[DFT-HSE06] La2MgO6V in R-3, #148: calculated direct band gap = 2.90 eV
[DFT-r2SCAN] Ta18PdGe11 in C2, (31-1) surface: γ_surf = 1.93 J m-2
[DFT-r2SCAN] CoGaZr(11-21) surface in P-62m, #189 (remark: on the ZrCo side of (11−21), next to Co and Zr): final-state energy for NH3 dissociation onto adjacent sites (r2SCAN) = -2.37 eV
[DD-RSH-CAM with spin-orbit coupling] As4S5 in P21/m: calculated VBM–CBM gap = 2.95 eV
[DFT-r2SCAN] MgNiO6Si2 in C2/c, #15: formation enthalpy = -2.67 eV/atom
[DFT-r2SCAN] La3NiPt in P2_1/m, #11: density ρ = 8.22 g/cm3, formation energy ΔEcp relative to the most competing phases = 35 meV/atom, crystal binding energy relative to isolated atoms = 5.05 eV/atom, total DOS at the Fermi energy = 0.76 per eV per atom
[r2SCAN (on a learned potential's structures, which DFT didn't relax again where its forces were small, with any size correction from that potential's own relaxations)] high-temperature BaGeO3: interstitial Cu migration barrier along the lowest-energy path = 0.34 eV
[r2SCAN+rVV10] ZnGaSbTe in Pmn21: density ρ = 5.63 g/cm3, formation energy ΔEcp relative to the most competing phases = 25 meV/atom, crystal binding energy relative to isolated atoms = 2.85 eV/atom